Calculated properties

When the band of the bend of OH bonded to Si (mixed with the antisymmetric Si-O stretch of OH bonded to Si; the 3rd highest in wavenumber of 4 such; one mode per cell) at the reacting site before the step O-H* + HfCl4 → O-HfCl3* + HCl on amorphous SiO2 with 4.1 OH per nm² (1.5 nm² cell) is calculated with r2SCAN+rVV10 (remark: one small patch, and a learned potential made the glass), the share of the assigned vibration in the band is 58 %.